Computed values

At the r²SCAN ΔSCF on r²SCAN+rVV10 geometries level, a Br atom (bonded to Ti, and to 3 Mo of the surface; one of 2 alike) of intact adsorbed TiBr4 on bare Mo(110) (coverage 0.89 per nm²) (remark: not checked against measurements; partly dissociated, with a bond stretched by over 18%; at best metastable, as a reacted form is lower) shows a core-level Br 3d5/2 binding-energy shift (relative to Br bonded to Ti in gaseous TiBr4, after adding the adsorbate-free surface's work function) of -1.50 eV, an initial-state part of the Br 3d5/2 shift (relative to Br bonded to Ti in gaseous TiBr4, after adding the adsorbate-free surface's work function) of 0.95 eV and a final-state (screening) part of the Br 3d5/2 shift (relative to Br bonded to Ti in gaseous TiBr4, after adding the adsorbate-free surface's work function) of -2.45 eV.
According to CCSD(T)//ωB97X-D3(BJ), the gas-phase dissociative ionization e⁻ + AsMe2(SiMe3) → AsMe2 + SiMe3⁺ + 2 e⁻ (remark: not checked against measurements) has a thermochemical threshold energy at 0 K of 9.11 eV.
At the r²SCAN+rVV10//rev-vdW-DF2 level, the reaction cyclo[CH₂CHCHCH₂CHCHCHCH]* → cyclo[CCH₂CHCHCHCHCH₂CH]* + H* on Al/Cu-terminated θ-CuAl₂(101) (remark: not checked against measurements; the surface itself rearranges) shows a reaction energy (each species adsorbed separately) of -0.13 eV.
At the r²SCAN+rVV10 on rev-vdW-DF2 geometries level, an ordered monolayer of the carboxylic acid C5H10O2 (R-COOH → RCOO* + ½ H2, R = butyl) on unmodified titanium (0001) (areal density 4.49 nm⁻², 1-molecule supercell) (remark: not checked against measurements; r2SCAN+rVV10's magnetism here may be an artefact; a carboxylate has bent over, and binds through its carbon too; without spin, though the layer may be magnetic) shows a reaction energy per molecule (from the uncoated surface and the gas, negative if favourable) of -5.63 eV.
At the LAK on r²SCAN geometries level, an O atom (bonded to 1 In and 2 Ga; 2.62 Å from the defect) at interstitial H (charge -1; as H on metal; nearest metals In at 1.8 Å, Ga at 2.5 Å, Ga at 2.7 Å, Ga at 2.9 Å and Ga at 3.0 Å) in amorphous In-Ga-O with In:Ga = 1:5 (remark: such values missed their lab check; a learned potential made the glass; usually not the lowest form at this charge) shows a quadrupole coupling C_Q of ¹⁷O of 4.97 MHz.
At the PBEsol on HSE06 geometries level, chlorine replacing oxygen paired with hafnium replacing zirconium in monoclinic ZrO₂ (charge 0, spin 1/2, on the O site with 3 Zr at a mean 2.09 Å, about C1 symmetry, nucleus: Zr with 7 O at 2.03 to 2.32 Å, 4.02 Å from the atom with the most spin) (remark: not checked against measurements) shows a quadrupole coupling eQVzz/h of ⁹¹Zr of -27.0 MHz.
According to LAK on r²SCAN geometries, an O atom (bonded to 2 In and 1 Ga; to 2 In and 2 Ga without the defect; 3.14 Å from the defect) at interstitial H (charge -1; as H on metal; nearest metals Ga at 1.6 Å, In at 1.9 Å, Ga at 2.9 Å, Ga at 3.3 Å and In at 3.6 Å) in amorphous In-Ga oxide (In:Ga = 1:2) (remark: such values missed their lab check; a learned potential made the glass; usually not the lowest form at this charge) has a quadrupole coupling C_Q of ¹⁷O of 4.64 MHz.
At the r2SCAN meta-GGA level, an O atom (bonded to 1 In, 2 Ga and 1 Zn; 3.87 Å from the defect) at an O vacancy (charge +2; the missing O was bonded to 3 Ga; nearest metals Ga at 2.3 Å, Ga at 2.3 Å, Ga at 2.9 Å, Zn at 3.0 Å and Ga at 3.0 Å) in a-In–Ga–Zn–O with cation ratio In:Ga:Zn = 1:4:1 (remark: such values missed their lab check; a learned potential made the glass; includes a lasting rearrangement of the glass) shows a quadrupole coupling C_Q of ¹⁷O of -2.54 MHz and a field-gradient asymmetry η of 0.55.
At the harmonic transition-state theory on rev-vdW-DF2 level, CH₃OH* → CH₃O* + H* on Ru(0001) with 1.9 nm⁻² of preadsorbed 1,3-cyclohexadiene (1.59 nm² cell, chd: 1,3-cyclohexadiene) (remark: this method missed its lab check on clean surfaces' barriers) shows a log10 of the forward rate constant in s⁻¹ (200 °C) of 8.3, a log10 of the forward rate constant in s⁻¹ (300 °C) of 9.1, a log10 of the forward rate constant in s⁻¹ (400 °C) of 9.7 and a log10 of the backward rate constant in s⁻¹ (300 °C, per site at unit coverages) of 3.6.
At the TASK on r²SCAN geometries level, Tl-doped Si₃Ge (P-4m2, 6.25% of Ge sites substituted, 7.5×10²⁰ cm⁻³) (ordered alloy, neutral dopants in a periodic supercell, undoped r2SCAN lattice parameters, without SOC) (remark: not checked against measurements) shows an energy of the conduction valley at 0.33 of the way from Γ to Z relative to the band edge (undoped host) of 0.254 eV and a change on doping in the energy of the conduction valley at 0.33 of the way from Γ to Z relative to the band edge of 0.016 eV.
According to ωB97X-D3(BJ), the gas-phase oxygen transfer Rh(hfac)(CO) + N2O → RhO(hfac)(CO) + N2 (hfac: hexafluoroacetylacetonate) has an activation entropy at 298 K and 1 bar (from separated reactants, singlet path) of -139.6 J/(mol K) and a zero-point contribution to the activation enthalpy (from separated reactants, singlet path) of -5.8 kJ/mol.
At the r2SCAN meta-GGA level, an O interstitial defect near the Al₂O₃–Al₀.₂₅Ga₀.₇₅N(0001) interface (0.9 Å into the amorphous Al2O3 from interface 1, the Ga face, (0001), of Al0.25Ga0.75N against Al2O3, bonded to 3 Al at charge +1, bonded to 3 Al at charge -2) (remark: one site in one model; a metastable level in HSE06; the defect moves or rebonds away from this site; the same calculation in HSE06 missed its lab check) shows a transition level above valence band of Al0.25Ga0.75N (0/-1) of 1.18 eV.
At the r²SCAN+rVV10 level, a C atom (in C8H21N2Si; bonded to N and 3 C; C-N 1.48 Å, C-C 1.53 Å) of reacted SiH2(NHtBu)2 (split into C8H21N2Si (on Si) and H (on Si)) on adsorbate-free Si(100) with buckled Si-Si dimers in a p(2×2) arrangement (0.42 nm⁻² coverage) (remark: other products may be lower) shows a height above the adsorbate-free surface's top heavy atom of 3.3 Å.
According to DFT (PBEsol), Zn/Ta-substituted SrZrO₃ in the perovskite structure (1 Zr-site Zn and 2 Zr-site Ta per 8 f.u.) (lowest-energy arrangement found, stress-free relaxation, SG P1̄, pseudocubic axes chosen so a ≤ b ≤ c, single domain at 0 K with strain fixed) (remark: the same calculation in r2SCAN+rVV10 missed its lab check) has a lowest principal static permittivity of 36.3, a middle principal static permittivity of 39.0 and a highest principal static permittivity of 50.8.
According to HSE06 hybrid DFT, P on Si's site next to P on Si's site in ZrSiO4 (I41/amd) (in its lowest form at each charge) (remark: the pair may not be bound; not checked against measurements) has a relaxation volume (charge +2, Fermi level at the valence band top) of -2.7 Å³, a relaxation volume (charge +2, Fermi level at the conduction band bottom) of 6.1 Å³, a slope of the formation energy with tensile biaxial strain in the (001) plane (charge +2, Fermi level at the valence band top) of -19 meV/%, a slope of the formation energy with tensile strain under uniaxial stress along [100] (charge +2, Fermi level at the valence band top, minimum over orientations) of -10 meV/% and a slope of the formation energy with tensile strain under uniaxial stress along [100] (charge +2, Fermi level at the valence band top, maximum over orientations) of -8 meV/%.
According to ωB97M-V/SMD//B3LYP-D4 with 12 explicit outer waters, aqueous [Mn(C2O4)2(H2O)2]²⁻ (octahedral, sextet, ligand bound by 4 carboxyl O; ligand, in any protonation state: oxalate) has a total intrinsic atomic orbital charge on the outer waters of -0.44 e.
According to r2SCAN meta-GGA, a Ga atom (bonded to 4 O; 2.88 Å from the defect) at an O vacancy (charge 0; the missing O was bonded to 3 In and 1 Zn; nearest metals In at 1.8 Å, In at 2.1 Å, Zn at 2.4 Å, In at 2.4 Å and Ga at 2.9 Å) in amorphous In-Ga-Zn oxide (In:Ga:Zn = 3:1:1) (remark: not checked against measurements; a learned potential made the glass; with the core hole its sign may differ) has an initial-state Ga 1s binding-energy shift (relative to its element's mean in the defect-free film) of 0.01 eV and an initial-state Ga 1s binding-energy shift (relative to the same atom without the defect) of 0.31 eV.
At the LAK on r²SCAN geometries level, an In atom (bonded to 5 O; 2.56 Å from the defect) at an O vacancy holding one H (charge -1; as H on metal; the missing O was bonded to 1 In and 3 Zn; nearest metals Zn at 2.2 Å, Zn at 2.2 Å, Zn at 2.2 Å, In at 2.3 Å and Zn at 2.7 Å) in amorphous In-Zn-O with In:Zn = 1:1 (remark: such values missed their lab check, which had only other elements; a learned potential made the glass; it may ionize in a larger cell; metals trap two of the electrons, and in HSE06 such forms are almost never as stable as charge +1) shows a quadrupole coupling C_Q of ¹¹⁵In of 262 MHz.
At the r²SCAN+rVV10 level, a C atom (bonded to H and 2 C, and to Pt of the surface; one of 3 alike) of intact adsorbed pyridine on Pt(111) (clean surface) (0.94 nm⁻² coverage) shows a bond length C-H of 1.08 Å, a shortest bond length C-C of 1.43 Å, a longest bond length C-C of 1.47 Å, a bond length C-Pt (to the surface) of 2.19 Å and a height above the adsorbate-free surface's top heavy atom of 2.1 Å.
According to HISS, V_O near the a-SiO₂/β-Ga₂O₃(2̄01) interface (1.2 Å into the β-Ga2O3 from interface 2, at a site bonded to 3 Ga + 1 Si) (remark: one site in one model; not converged with the cell's size; the same calculation in HSE06 missed its lab check) has an effective correlation energy U (charge +1) of -0.96 eV.
According to r²SCAN-D4//ωB97X-D3(BJ) (ωB97X-V for some structures), the reactant complex of the gas-phase oxidative addition Ru(cymene) + Si2H6 → Ru(cymene)(SiH3)2 (triplet; cymene: p-cymene) (remark: not checked against measurements) has an enthalpy at 298 K relative to the separated reactants of -14.0 kJ/mol.
At the RPBE-D3//r²SCAN+rVV10 level, ZrCl₄ on C-type (bixbyite) Y₂O₃(111) after fluorination to 9.3 F per square nanometre (intact molecule, surface coverage 0.52 nm^-2) (remark: not checked against measurements; one of several forms of this termination) shows an adsorption energy (negative if bound) of -1.88 eV.
According to r2SCAN meta-GGA, boron replacing gallium paired with the nitrogen self-interstitial in wurtzite GaN (P6₃mc) (charge +3, atom: N with 2 N at 1.32 Å and 1 B at 1.47 Å, part of the defect) has a Bader charge of N (ground state) of -0.49 e.
At the DD-PBE0 level, interstitial H in amorphous In-Sn-Zn oxide (In:Sn:Zn = 4:1:1) (mean over sites) (remark: a learned potential made the glass; not checked against measurements) shows a transition level below conduction band (+1/-1, counting only the hydride at -1) of -1.07 eV.
At the ωB97X-D3(BJ) level, the pre-reaction complex of the gas-phase ligand exchange Ga(CH₃)₂F + Al(CH₃)₃ → Ga(CH₃)₃ + Al(CH₃)₂F (multiplicity = 1) shows an entropy at 298 K and 1 bar relative to the separated reactants of -197.3 J/(mol K), a Ga-Al distance (additional bond between the two reactants) of 2.54 Å, a Ga-Al Mayer bond order (additional bond between the two reactants) of 0.24, a C-Al distance (additional bond between the two reactants) of 2.16 Å, a C-Al Mayer bond order (additional bond between the two reactants) of 0.57 and a total Hirshfeld charge on the first reactant's atoms of -0.03 e.
According to r2SCAN meta-GGA, arsenic replacing oxygen in wurtzite ZnO (spin-polarized, total moment 0 μB at charge state +5 and 1 μB at charge state +4, not the lowest-energy structure but a metastable one at charge state +5) (remark: it has rearranged away from the named sites; one charge is never the lowest (negative U); the same atoms are lower as another defect; an unsure charge correction; this method missed its lab check) has a transition level above valence band (+5/+4) of 0.03 eV and a transition level below conduction band (+5/+4) of 1.23 eV.
According to r2SCAN meta-GGA, vacancy-mediated silicon diffusion in TaB₂ (P6/mmm) (substitutional on the Ta site, paired with V_Ta) (remark: this method missed its lab check; the ideal crystal is unstable in this method; an upper bound) has an activation energy of diffusion at a fixed vacancy concentration of 3.66 eV.
At the r2SCAN meta-GGA level, tellurium replacing oxygen in alpha-Al₂O₃ (R3̄c) (total magnetic moment 0 μB for q = +6 and 1 μB for q = +5) (remark: it has rearranged away from the named sites; the same atoms are lower as another defect; an unsure charge correction; such energies were too low in their lab check) shows a vertical emission energy if radiative (electron capture at charge +6) of 4.71 eV and a vertical photoionization energy (hole release from charge +6) of 2.44 eV.
At the HSE06 hybrid DFT level, chromium replacing titanium in tetragonal SrTiO₃ (charge 0, spin 1, about C1 symmetry, nucleus: Cr with 6 O at 1.80 to 2.01 Å, part of the defect and with the most spin) (remark: some of the distortion may be the host's own) shows a net spin on the atom (in its Voronoi cell) of 1.933 electrons, a net s spin on the atom (in its PAW sphere) of 0.015 electrons, a net p spin on the atom (in its PAW sphere) of 0.019 electrons and a net d spin on the atom (in its PAW sphere) of 1.918 electrons.
At the PBEsol (partly with r²SCAN force constants) + T-matrix and Boltzmann transport level, tantalum replacing indium in ZnInGaO₄ (R3m) (ordered host, 1×10²⁰ defects per cm³ in charge state +2, excluding free-carrier scattering) (remark: the same calculation in r2SCAN missed its lab check on dopants that give free carriers; the real, disordered material conducts heat much less well) shows a mean phonon-defect scattering rate from the mass change alone (2 THz) of 8.4 ns⁻¹.
According to LAK on r²SCAN geometries, a Ga atom (neighbours O at 1.84, 1.84, 1.84 and 1.92 Å; nearest metal Ga at 3.03 Å; 4.82 Å from the defect) at an O vacancy (charge +1; the missing O was bonded to 2 Ga and 1 Zn; nearest metals Ga at 1.7 Å, Ga at 1.8 Å, Zn at 2.1 Å, Zn at 3.1 Å and Ga at 3.3 Å) in amorphous Ga-Zn-O with Ga:Zn = 2:1 (remark: not checked against measurements; a learned potential made the glass; the isotropic part lacks core polarization; this form is never the stable one in HSE06) has an isotropic ⁶⁹Ga hyperfine coupling of 82.2 MHz, a principal ⁶⁹Ga hyperfine value (smallest in size) of 80.1 MHz, a principal ⁶⁹Ga hyperfine value (middle in size) of 80.4 MHz and a principal ⁶⁹Ga hyperfine value (largest in size) of 86.2 MHz.
At the r2SCAN meta-GGA level, a Ga atom (bonded to 5 O; 2.57 Å from the defect) at interstitial H (charge +1; as a hydroxyl; nearest metals Zn at 2.3 Å, Ga at 2.6 Å, Ga at 2.6 Å, Zn at 2.6 Å and Zn at 2.7 Å) in amorphous Ga-Zn oxide (Ga:Zn = 1:1) (remark: such values missed their lab check; a learned potential made the glass) shows a quadrupole coupling C_Q of ⁷¹Ga of 14.3 MHz and a field-gradient asymmetry η of 0.84.